Calculated properties

transition-state theory on HSE06-D3(BJ)//r2SCAN+rVV10 run on amorphous SiO₂ with 4.1 OH/nm², reaction HCOOH → O2CH* + H* (by O-H scission, opening one of the surface's Si-O bonds), 1.45 nm² supercell, gas pressure 10 Pa (remark: r2SCAN+rVV10 missed its lab check on sticking probabilities; a lower path may exist; one patch of a glass that a learned potential made; the slab has a lower form; with estimated vibrations) finished: decadic logarithm of the rate coefficient in s⁻¹ for reaction out of the adsorbed state at 250 °C = -0.1
transition-state theory on optB88-vdW//r2SCAN+rVV10 run on amorphous Al₂O₃ with 7.2 OH/nm², reaction MoCl5 → MoCl4* + Cl* at a full inhibitor layer of acetic acid (bound by AcOH + OH* → C2H3O2* + H2O; 5.4 per nm²), less one molecule per cell,, 1.11 nm² supercell, gas pressure 10 Pa (remark: not checked against measurements; a structure isn't fully relaxed; from a constrained structure, not a true saddle; one patch of a glass that a learned potential made; the reference layer relaxed to a lower form; the slab has a lower form; with estimated vibrations) finished: decadic logarithm of the rate coefficient in s⁻¹ for reaction out of the adsorbed state at 400 °C = -6.4
transition-state theory on rev-vdW-DF2//r2SCAN+rVV10 run on amorphous Si3N4 with 4.3 NH2 and 4.3 NH per nm², reaction N-[C3H7Cl2Si]* + MoO2Cl2 → N-MoOCl2(O[C3H7Cl2Si])* at a full inhibitor layer of trichloro(propyl)silane (bound by Si(nPr)Cl3 + H* → SiC3H7Cl2* + HCl; 2.6 per nm²), less one molecule per cell,, 1.16 nm² cell, gas at 10 Pa (remark: not checked against measurements; an unconfirmed saddle; its edge-sharing tetrahedra may be unusually reactive; one patch of a glass that a learned potential made; the slab has a lower form; with estimated vibrations) finished: decadic logarithm of the rate coefficient in s⁻¹ for reaction out of the adsorbed state at 400 °C = -2.5
transition-state theory on optB88-vdW//r2SCAN+rVV10 run on amorphous MoO3 with 4.1 OH per nm² (a model of molybdenum's native oxide), reaction [C4H9O3P]H* + HfCl4 → [C4H9O3P]HfCl3* + HCl at a full inhibitor layer of butylphosphonic acid (bound by BuPO3H2 + OH* → PC4H10O3* + H2O; 3.4 per nm²), less one molecule per cell,, 1.46 nm² cell, gas at 10 Pa (remark: not checked against measurements; a structure isn't fully relaxed; from a constrained structure, not a true saddle; one patch of a glass that a learned potential made; the reference layer relaxed to a lower form; with estimated vibrations) finished: decadic logarithm of the rate coefficient in s⁻¹ for reaction out of the adsorbed state at 250 °C = 7.2
transition-state theory on optB88-vdW//r2SCAN+rVV10 run on clean molybdenum (110) surface, reaction [C5H14NSi]* + GaMe3 → Me* + [C5H14NSi]GaMe2* (GaMe3 = trimethylgallium) at a full inhibitor layer of (dimethylamino)trimethylsilane (bound by SiMe3(NMe2) → SiC5H14N* + ½ H2; 2.0 per nm²), 1.54 nm² supercell, gas pressure 10 Pa (remark: not checked against measurements; from a constrained structure, not a true saddle; with estimated vibrations) finished: decadic logarithm of the rate coefficient in s⁻¹ for reaction out of the adsorbed state at 250 °C = 4.6
transition-state theory on rev-vdW-DF2//r2SCAN+rVV10 run on TiN (100), bare, reaction [C2F3O2]* + Ru(EtCp)2 → EtCp* + [C2F3O2]Ru(EtCp)* (Ru(EtCp)2 = bis(ethylcyclopentadienyl)ruthenium) at a full inhibitor layer of CF3COOH (bound by CF3COOH → C2O2F3* + ½ H2; 5.6 per nm²), 1.78 nm² supercell, gas pressure 10 Pa (remark: not checked against measurements; from a constrained structure, not a true saddle; with estimated vibrations) finished: decadic logarithm of the rate coefficient in s⁻¹ for reaction out of the adsorbed state at 250 °C = -64.2
transition-state theory on HSE06-D3(BJ)//r2SCAN+rVV10 run on Cu₂O(100) surface bearing 5.6 bridging OH groups per nm², representing the native oxide of copper, reaction [C6H6N]* + Ru(EtCp)2 → EtCp* + [C6H6N]Ru(EtCp) (Ru(EtCp)2 = bis(ethylcyclopentadienyl)ruthenium) at a full inhibitor layer of aniline (bound by aniline + OH* → C6H6N* + H2O; 4.2 per nm²), 1.43 nm² supercell, gas pressure 10 Pa (remark: not checked against measurements; a surface atom is drawn up, over an unknown barrier; from a constrained structure, not a true saddle; with estimated vibrations) finished: decadic logarithm of the rate coefficient in s⁻¹ for reaction out of the adsorbed state at 250 °C = -44.5
transition-state theory on rev-vdW-DF2//r2SCAN+rVV10 run on clean ruthenium (0001) surface, reaction Hthd → thd* + H* (by O-H scission; Hthd = 2,2,6,6-tetramethyl-3,5-heptanedione (enol)), 1.57 nm² supercell, gas pressure 10 Pa (remark: this method missed its lab check on sticking probabilities; with estimated vibrations) finished: decadic logarithm of the rate coefficient in s⁻¹ for reaction out of the adsorbed state at 250 °C = 8.1
transition-state theory on ωB97M-V//r2SCAN+rVV10 run on H-passivated Si(100)-2×1 with each dimer atom bonded to one H, reaction Si(nPr)(OMe)3 → Si(nPr)(OMe)2* + OMe* (opening one of the surface's Si-Si bonds; Si(nPr)(OMe)3 = trimethoxy(propyl)silane), 1.18 nm² supercell, gas pressure 10 Pa (remark: r2SCAN+rVV10 missed its lab check on sticking probabilities; with estimated vibrations) finished: decadic logarithm of the rate coefficient in s⁻¹ for reaction out of the adsorbed state at 250 °C = -6.6
transition-state theory on optB88-vdW//r2SCAN+rVV10 run on clean copper (111) surface, reaction [C6H13S]* + Ru(EtCp)2 → EtCp* + [C6H13S]Ru(EtCp) (Ru(EtCp)2 = bis(ethylcyclopentadienyl)ruthenium) at a full inhibitor layer of hexanethiol (bound by HexSH → C6H13S* + ½ H2; 6.1 per nm²), less one molecule per cell,, 1.48 nm² supercell, gas pressure 10 Pa (remark: not checked against measurements; a lower path may exist; an inhibitor lifts off the surface, over an unknown barrier; from a constrained structure, not a true saddle; with estimated vibrations) finished: decadic logarithm of the rate coefficient in s⁻¹ for reaction out of the adsorbed state at 250 °C = -46.1
transition-state theory on ωB97M-V//r2SCAN+rVV10 run on amorphous HfO2 with 6.7 OH per nm², reaction O-H* + HfI4 → O-HfI3* + HI at a full inhibitor layer of ethanol (bound by EtOH + OH* → C2H5O* + H2O; 5.9 per nm²), 1.19 nm² cell, gas at 10 Pa (remark: not checked against measurements; a lower path may exist; an unconfirmed saddle; one patch of a glass that a learned potential made; with estimated vibrations) finished: decadic logarithm of the rate coefficient in s⁻¹ for reaction out of the adsorbed state at 250 °C = 9.4
transition-state theory on rev-vdW-DF2//r2SCAN+rVV10 run on amorphous Ta2O5 with 4.7 OH per nm², carrying the product of O-H* + Ru(dmbd)(CO)3 → O-Ru(CO)3(dmbd·H)*, reaction Ru(CO)3(dmbd·H)* + H2 → RuH(CO)3(dmbd·H)* + H* (with that H on an atom that held the fragment), 1.27 nm² cell, gas at 10 Pa (remark: not checked against measurements; one patch of a glass that a learned potential made; the precursor's own reaction is doubtful; the saddle may be that of another motion; the slab has a lower form; with estimated vibrations) finished: decadic logarithm of the rate coefficient in s⁻¹ for reaction out of the adsorbed state at 250 °C = -0.6
transition-state theory on rev-vdW-DF2//r2SCAN+rVV10 run on clean tungsten (110) surface, reaction Zr(NMe2)4 → Zr(NMe2)3* + NMe2* (Zr(NMe2)4 = tetrakis(dimethylamido)zirconium) at a full inhibitor layer of acetic acid (bound by AcOH → C2H3O2* + ½ H2; 7.4 per nm²), less one molecule per cell,, 1.48 nm² supercell, gas pressure 10 Pa (remark: not checked against measurements; a higher saddle may lie on the way; from a constrained structure, not a true saddle; the inhibitors move aside, over an unknown barrier; with estimated vibrations) finished: decadic logarithm of the rate coefficient in s⁻¹ for reaction out of the adsorbed state at 250 °C = -22.1
transition-state theory on HSE06-D3(BJ)//r2SCAN+rVV10 run on amorphous WO₃ with 4.1 OH/nm² (model of the native oxide on W), reaction O-H* + Mo(C6H6)2 → O-Mo(C6H6)(C6H6·H)*, 1.46 nm² supercell, gas pressure 10 Pa (remark: r2SCAN+rVV10 missed its lab check on sticking probabilities; a lower path may exist; a spin crossing wasn't calculated; an electron probably moves on adsorption; its electronic state is in doubt; may be too low, as electrons probably enter the slab's coarsely sampled conduction band; one patch of a glass that a learned potential made; the adsorbed molecule is an ion; the path was followed in a higher electronic state; with estimated vibrations) finished: decadic logarithm of the rate coefficient in s⁻¹ for reaction out of the adsorbed state at 250 °C = 1.9